First-principles data

ZrCl3 (zirconium chloride) (P6_3/mcm, no. 193), P(Cl), on 1 of 18 sublattice sites
functional: r2SCAN+D3(BJ)
ΔE_sub: 2.55 eV

CdMg3O4 (cadmium magnesium oxide) (Amm2, no. 38), Ag(Cd), on 1 of 4 sublattice sites
functional: PET-OMat-S (machine-learned potential)
ΔE_sub: 2.65 eV

Ga4SeS3 (P3m1, no. 156), I(Se), on 1 of 4 sublattice sites
functional: PBE+D3(BJ)
ΔE_sub: 1.36 eV

Zr2CSe (R-3m, no. 166), Hf(Zr), on 1 of 14 sublattice sites
functional: AM05
remark: doubtful: it includes the strain energy of another functional's geometry
ΔE_sub: 0.10 eV

VSnS4 (vanadium tin sulfide) (P2/m, no. 10), Al(Sn), on 1 of 4 sublattice sites
functional: PBE+D3(BJ)
remark: not the ground state
ΔE_sub: -1.39 eV

InAlN2 (indium aluminum nitride) (I-42d, no. 122), Pb(In), ε_biaxial = +1.2%, strain plane (001) in the ordered-cell basis, doping level 1/8
functional: revTPSS
remark: doubtful: it includes the strain energy of another functional's geometry
ΔE_sub: 1.97 eV

SiGe2N4 (P1, no. 1), In(Ge) (site 6 of 8), on 1 of 8 sublattice sites
functional: PET-OMat-S+D3(BJ) (machine-learned potential)
ΔE_sub: 2.61 eV

monoclinic Ga2O3, N(O) (site 3 of 3), on 1 of 18 sublattice sites
functional: DFT (r2SCAN)
ΔE_sub: 4.62 eV

C-type Gd2O3, N(O), on 1 of 24 sublattice sites
functional: DFT (PBEsol)
remark: doubtful
ΔE_sub: 5.37 eV

Ga4TeSe2S (P3m1, no. 156), Bi(Te), on 1 of 4 sublattice sites
functional: PET-OMat-S+D3(BJ) (machine-learned potential)
ΔE_sub: 1.22 eV

Ca2GeO4 (P2_1/c, no. 14), Cl(O) (site 2 of 4), on 1 of 16 sublattice sites
functional: DFT (r2SCAN)
remark: doubtful: it includes the strain energy of another functional's geometry
ΔE_sub: 3.66 eV

Mo4S4Se3Te (P3m1, no. 156), In(Mo) (site 1 of 4), on 1 of 12 sublattice sites
functional: PET-OMat-S+D3(BJ) (machine-learned potential)
ΔE_sub: 3.53 eV

β-InSe (P63/mmc), Sn substituting for In, 1 in 16
functional: PBE+D3(BJ)
ΔE_sub: 1.01 eV

GeSi3C (P1, no. 1), B(C) (next to 3 Ge and 1 Si), on 1 of 6 sublattice sites
functional: DFT (PBEsol)
ΔE_sub: -0.74 eV

HfTi3Si8 (C222), Zr substituting for Ti (site 2 of 2), 1 in 6
functional: DFT (PBE)
remark: doubtful: it includes the strain energy of another functional's geometry
ΔE_sub: 0.04 eV

Ge2Si3 (P-1, no. 2), As(Si) (next to 3 Ge and 1 Si), on 1 of 18 sublattice sites
functional: DFT (r2SCAN)
remark: doubtful: it includes the strain energy of another functional's geometry
ΔE_sub: 0.64 eV

B2 ScAl (Pm-3m), Pd substituting for Al, 1 in 16
functional: SevenNet-0 (machine-learned potential)
ΔE_sub: -0.88 eV

ZnSiO3 (Imm2, no. 44), P(O) (site 3 of 4), on 1 of 30 sublattice sites
functional: DFT (PBEsol)
ΔE_sub: 5.77 eV

W2SSe3 (P3m1), Te substituting for S, 1 in 4
functional: PBE+D3(BJ)
ΔE_sub: 1.32 eV

intermetallic NiCuAl (I4mm, no. 107), In(Al), on 1 of 9 sublattice sites
functional: DFT (PBEsol)
ΔE_sub: 1.37 eV

TiZrCN (R3m), Ge substituting for C (next to 3 Ti and 3 Zr), 1 in 8
functional: DFT (PBEsol)
ΔE_sub: 3.25 eV

TaPtS3Se (P3m1), Cl substituting for S (site 2 of 3), 1 in 12
functional: PET-MAD-S 1.6 (machine-learned potential)
remark: doubtful: it includes the strain energy of another functional's geometry
ΔE_sub: 0.50 eV

Mo2SeTe3 (P3m1, no. 156), Br(Se), on 1 of 4 sublattice sites
functional: r2SCAN+D3(BJ)-ATM
ΔE_sub: 0.84 eV

BaSrTi2O6 (barium strontium titanium oxide) (I4mm, no. 107), F(O) (6-fold site), on 1 of 18 sublattice sites
functional: SevenNet-0 (machine-learned potential)
ΔE_sub: -0.59 eV